First-principles data

Q: What does r²SCAN give for V2Mo3Al (space group C2/m)?
A: The interband ε2 averaged over 800–2500 nm is 60.

Task: estimate the r²SCAN+rVV10 result for monoclinic C8H8N6NiS2 (space group P21/c, #14).
Answer: hole mass along the b-axis 2.0 m0 and m* of holes at 4° from the a-axis 11 m0

Q: What does r²SCAN give for tetragonal K3ReClF6 (space group P4/mbm, #127)?
A: The Bader volume averaged over K sites is 20.1 Å³, the Bader volume averaged over Re sites is 11.7 Å³, the Bader volume averaged over Cl sites is 33.3 Å³ and the Bader volume averaged over F sites is 15.9 Å³.

Q: What does r²SCAN+rVV10 give for monoclinic C4H6Cl4N2Zr (space group P21/c, #14)?
A: The E_hull is 209 meV per atom, the energy of cohesion is 4.56 eV atom⁻¹ and the density ρ is 2.03 g/cm³.